According to rev-vdW-DF2, the band of the O-H stretch of hydrogen-bonded OH bonded to Si (2 modes per cell) at the reacting site before the step O-H* + O-MoOCl3* → (O)2MoOCl2* + HCl (earlier: MoOCl4 binds at O-H and loses Cl as HCl) on amorphous SiO2 with 4.1 OH per nm² (1.5 nm² cell) (remark: not checked against measurements; one small patch, and a learned potential made the glass) has an IIR per cell (E ⊥ surface) of 150 km/mol.